DFT results

O vacancy near the a-Al₂O₃/ZnO(112̄0) interface, 3.8 Å into the ZnO from interface 1, at a site bonded to 4 Zn, Fermi level at the VBM of ZnO, against O2 molecules by HSE06 (remark: one site in one model; not checked against measurements) → formation energy (charge +2) 0.54 eV, formation energy (charge +1) 2.59 eV, formation energy (charge 0) 3.98 eV
F on O's site in amorphous In-Zn oxide (In:Zn = 1:2), at an O site originally bonded to Zn at 1.93 Å, Zn at 2.07 Å, Zn at 2.07 Å, Zn at 2.15 Å, Zn at 2.16 Å, Fermi level at the conduction band minimum, against ½F2 and ½O2 by HSE06 (relaxed in HSE06) (remark: a learned potential made the glass; not checked against measurements; one site in one model) → formation energy (charge +1) -1.26 eV
interstitial O near the interface of SiO2 on 4H-SiC(1-100), 0.1 Å into the amorphous SiO2 from interface 2, bonded to 3 Si at charge +2, bonded to 2 Si at charge -2, Fermi level at the VBM of 4H-SiC, against O2 molecules by HISS (remark: one site in one model; its rebonding leaves an atom further out short of a bond; its depth differs with its charge; not checked against measurements) → formation energy (charge -2) 5.45 eV
interstitial H in the Al₂O₃/Si(001) interface region, 0.2 Å into the amorphous Al2O3 from interface 1, the upper (001) face of Si against Al2O3, bonded to 1 O at charge +1, bonded to 1 Si at charge -1, Fermi level at the VBM of Si, against H2 molecules by r2SCAN (remark: one site in one model; includes a wider rearrangement of the stack; not converged with the cell's size; its depth differs with its charge; not checked against measurements) → formation energy (charge +1) 0.15 eV
arsenic vacancy (V_As) in the vicinity of the Al₂O₃/In₀.₅Ga₀.₅As(110) interface, 3.1 Å into the In0.5Ga0.5As from interface 1, the upper (110) face of In0.5Ga0.5As against Al2O3, at a site bonded to 2 Ga + 2 In, Fermi level at the VBM of In0.5Ga0.5As, against grey As by HISS (remark: one site in one model; not converged with the cell's size; not checked against measurements) → formation energy (charge +1) 1.70 eV
surface-bound CH₃N(CH₂)CH₃ on aluminum-terminated Ni₂Al₃(101̄1) by r2SCAN+rVV10//rev-vdW-DF2 (remark: the same calculation in rev-vdW-DF2 missed its lab check) → formation energy (against CH4(g), NH3(g) and H2(g)) 1.61 eV
interstitial H near the β-Ga₂O₃(010)/a-SiO₂ interface, 1.6 Å into the amorphous SiO2 from interface 2, bonded to 1 O at charge +1, bonded to 1 Ga at charge -1, Fermi level at the VBM of β-Ga2O3, against H2 molecules by HISS (remark: one site in one model; the H stays a proton, with its electrons on the stack's own atoms; not checked against measurements) → formation energy (charge 0) 0.69 eV
CH₃CH(CH₃)NC(CH)NCH(CH₃)CH₃ adsorbed on the Co/Si termination of CoSi₂(110) by RPBE//rev-vdW-DF2 (remark: the same calculation in rev-vdW-DF2 missed its lab check) → formation energy (against CH4(g), NH3(g) and H2(g)) 9.61 eV
Cl on O's site in amorphous InGaZnO4 (cooled at 270 K/ps), mean over sites, Fermi level at the conduction band minimum, against ½Cl2 and ½O2 by DD-PBE0 (remark: a learned potential made the glass; not checked against measurements) → formation energy (charge +1) 2.23 eV
SiH3SiHSiH3 adsorbed on Si-terminated tetragonal WSi2(112) precovered with 6.4 Br per nm², 1.24 nm² cell by RPBE//rev-vdW-DF2 (remark: the same calculation in rev-vdW-DF2 missed its lab check on clean surfaces; the surface itself rearranges; the layer rearranges into a higher form than its reference, and a lower one may exist; the layer has a lower arrangement that the search missed) → formation energy (against SiH4(g) and H2(g)) 1.20 eV, change in adsorption energy from the clean surface (positive if weaker) 1.51 eV
Co on Si's site near the interface of pseudomorphic Si0.75Ge0.25 on Si(001), 2.1 Å into the Si0.75Ge0.25 from interface 1, at a site bonded to 4 Si, Fermi level at the VBM of Si0.75Ge0.25, against hcp Co and Si by r2SCAN (remark: one site in one model; not converged with the cell's size; not checked against measurements) → formation energy (charge +1) 1.93 eV
HCOO adsorbed on the Rh(111) surface with 1.3 preadsorbed Cp ligands per nm², 1.57 nm² surface supercell by RPBE//rev-vdW-DF2 (remark: the same calculation in rev-vdW-DF2 missed its lab check on clean surfaces) → formation energy (against H2O(g), CH4(g) and H2(g)) 1.98 eV
SiH₂CH₃ on the Si-terminated IrSi(011) surface (axes b < a < c) with a precoverage of 7.6 Si per nm², 1.57 nm² surface supercell by r2SCAN+rVV10//rev-vdW-DF2 (remark: the same calculation in rev-vdW-DF2 missed its lab check on clean surfaces) → formation energy (against CH4(g), SiH4(g) and H2(g)) -0.67 eV, change in adsorption energy from the clean surface (positive if weaker) 0.91 eV
CNH2 adsorbed on Al-terminated D023-ZrAl3(110) by RPBE//rev-vdW-DF2 (remark: the same calculation in rev-vdW-DF2 missed its lab check) → formation energy (against CH4(g), NH3(g) and H2(g)) 2.18 eV
atomic H on Si-terminated NbSi₂(101̄2) with 9.8 Si per nm² preadsorbed, 1.53 nm² surface supercell by optB88-vdW//rev-vdW-DF2 (remark: the same calculation in rev-vdW-DF2 missed its lab check on clean surfaces) → formation energy (against H2(g)) -0.48 eV, change in adsorption energy from the clean surface (positive if weaker) -0.06 eV
In_i point defect near the interface of a-HfO₂ on a-In₃GaZn₂O₈, 1.0 Å into the amorphous HfO2 from interface 1, bonded to 4 O at charge +3, bonded to 1 In + 3 O at charge +1, Fermi level at the VBM of amorphous In3GaZn2O8, against tetragonal In by HISS (remark: one site in one model; includes a wider rearrangement of the stack; a hybrid's energy for a metal is a doubtful reference; not checked against measurements) → formation energy (charge +1) -2.71 eV
interstitial oxygen in amorphous indium gallium zinc oxide (In:Ga:Zn = 2:1:2), relative to (1/2)O₂ with E_F at the CB minimum, site whose relaxed q = 0 state is a peroxy group, bonds in Å: first O to Zn 1.95 and In 2.14, second O to In 2.17 and 2.34 by DD-PBE0 (remark: a learned potential made the glass; not checked against measurements, and a related check on crystals missed; one site in one model) → formation energy (charge -2) -1.11 eV
interstitial H near the HfO₂–GaAs(001) interface (Ga-terminated GaAs), 0.7 Å into the amorphous HfO2 from interface 2, the lower cation-terminated (001) face of GaAs against HfO2, bonded to 1 O at charge +1, bonded to 1 O at charge -1, Fermi level at the VBM of GaAs, against H2 molecules by HISS (remark: one site in one model; not checked against measurements) → formation energy (charge +1) -1.62 eV
Si-terminated PtSi(011) (axes b < a < c) with 5.1 Cl per nm² preadsorbed plus adsorbed atomic Pt, 1.58 nm² surface supercell by optB88-vdW//rev-vdW-DF2 (remark: the same calculation in rev-vdW-DF2 missed its lab check on clean surfaces; the surface itself rearranges) → formation energy (against Pt(s)) 0.92 eV, change in adsorption energy from the clean surface (positive if weaker) 0.42 eV
molecule of N₂ occupying an interstice of the amorphous In₂O₃ network, at a site beside a void where it rests at charge 0 as an N2 molecule, with N bonded to no metal, and N bonded to In at 2.53 Å, In at 2.64 Å, Fermi level at the conduction band minimum, against N2 gas by HSE06 (remark: a learned potential made the glass; not checked against measurements; without dispersion; one site in one model; includes a lasting rearrangement of the glass) → formation energy (charge 0) 1.56 eV
O_i point defect near the interface of a-HfO₂ on a-Al₂O₃, interface 2, 4.4 Å into a-HfO₂, bonds to 1 Hf + 2 O (q = +2) and to 3 Hf (q = -2), Fermi energy at the top of the a-HfO₂ valence band, relative to O₂ molecules by HISS (remark: one site in one model; not checked against measurements) → formation energy (charge +2) -0.62 eV, formation energy (charge +1) -0.30 eV, formation energy (charge 0) 0.85 eV
atomic Si adsorbed on Si-terminated Mo3Si(110) precovered with 5.9 O per nm², 1.35 nm² surface supercell by optB88-vdW//rev-vdW-DF2 (remark: the same calculation in rev-vdW-DF2 missed its lab check on clean surfaces) → formation energy (against SiH4(g) and H2(g)) -0.16 eV, change in adsorption energy from the clean surface (positive if weaker) 0.22 eV
Al(CH3)2 adsorbed on Al-terminated Al3Ti(110) precovered with 3.6 CH3CH(CH3)O per nm², 1.4 nm² cell by RPBE//rev-vdW-DF2 (remark: the same calculation in rev-vdW-DF2 missed its lab check on clean surfaces; the layer rearranges into a higher form than its reference, and a lower one may exist; an adsorbed state may be short-lived) → formation energy (against Al(s), CH4(g) and H2(g)) 1.95 eV, change in adsorption energy from the clean surface (positive if weaker) 0.91 eV
N_i near the SiO₂/Si₃N₄ interface, 3.1 Å into the amorphous Si3N4 from interface 1, bonded to 1 N + 2 Si at charge +1, bonded to 3 Si at charge -3, Fermi level at the VBM of amorphous Si3N4, against N2 molecules by r2SCAN (remark: one site in one model; not checked against measurements) → formation energy (charge +1) 1.21 eV, formation energy (charge 0) 1.46 eV, formation energy (charge -1) 2.36 eV, formation energy (charge -2) 4.82 eV, formation energy (charge -3) 7.36 eV